DFT (PBEsol) gives LiAgPbMnCl6 (R3) a Poisson's ratio (Hill) of 0.342, a polycrystalline longitudinal elastic wave velocity vl of 3.225 km/s, a polycrystalline shear wave velocity of 1.581 km/s and an elastic-constant Debye temperature TD of 182.8 K.

DFT (r2SCAN) gives tetragonal GaAl3Mn4Ge4 (I4mm) a Poisson's ratio (Hill) of 0.222, a polycrystalline longitudinal elastic wave velocity vl of 5.708 km/s, a polycrystalline shear wave velocity of 3.413 km/s and an elastic-constant Debye temperature TD of 457.0 K.

DFT (PBEsol) gives cubic Cu5Ti (F-43m) a Poisson's ratio (Hill) of 0.311, a polycrystalline longitudinal elastic wave velocity vl of 5.569 km/s, a polycrystalline shear wave velocity of 2.915 km/s and an elastic-constant Debye temperature TD of 420.1 K.

PET-OMat-S (machine-learned potential) gives Sc2Pt2Se7 (Fd-3m) a Poisson's ratio (Hill) of 0.327, a polycrystalline longitudinal elastic wave velocity vl of 4.362 km/s, a polycrystalline shear wave velocity of 2.212 km/s and an elastic-constant Debye temperature TD of 260.8 K.

DFT (r2SCAN) gives Hf3Ir3Co3AlIn2 (Imm2) a Poisson's ratio (Hill) of 0.306, a polycrystalline longitudinal elastic wave velocity vl of 4.665 km/s, a polycrystalline shear wave velocity of 2.468 km/s and an elastic-constant Debye temperature TD of 327.4 K.

DFT (PBEsol) gives LaYPdCu (F-43m) a Poisson's ratio (Hill) of 0.369, a polycrystalline longitudinal elastic wave velocity vl of 3.794 km/s, a polycrystalline shear wave velocity of 1.730 km/s and an elastic-constant Debye temperature TD of 207.0 K.

DFT (r2SCAN) predicts that MnReIr8 (P4/m) has a Poisson's ratio (Hill) of 0.247, a polycrystalline longitudinal elastic wave velocity vl of 5.348 km/s, a polycrystalline shear wave velocity of 3.100 km/s and an elastic-constant Debye temperature TD of 423.2 K.

DFT (PBEsol) predicts that cubic Cu4NiZr (F-43m) has a Poisson's ratio (Hill) of 0.325.

hybrid DFT (HSE06) gives tetragonal MgRbCsI4 (I4mm) (remark: doubtful: two programs disagree under PBEsol) a Poisson's ratio (Hill) of 0.309, a polycrystalline shear wave velocity of 1.163 km/s and an elastic-constant Debye temperature TD of 108.3 K.

DFT (r2SCAN) gives cubic InPd3 (Pm-3m) a Poisson's ratio (Hill) of 0.385, a polycrystalline longitudinal elastic wave velocity vl of 4.384 km/s, a polycrystalline shear wave velocity of 1.897 km/s and an elastic-constant Debye temperature TD of 252.9 K.

DFT (PBEsol) predicts that cubic IrLaGe (P2_13) has a Poisson's ratio (Hill) of 0.451, a polycrystalline longitudinal elastic wave velocity vl of 3.597 km/s, a polycrystalline shear wave velocity of 1.071 km/s and an elastic-constant Debye temperature TD of 128.9 K.

DFT (PBEsol) gives V2ZrCrN4 (Pmmm) (remark: doubtful) a Poisson's ratio (Hill) of 0.273, a polycrystalline longitudinal elastic wave velocity vl of 8.335 km/s, a polycrystalline shear wave velocity of 4.660 km/s and an elastic-constant Debye temperature TD of 731.8 K.

DFT (PBEsol) predicts that cubic Si4Sn3Ge (P-43m) has a Poisson's ratio (Hill) of 0.241 and a HV (empirical estimate) of 6.151 GPa.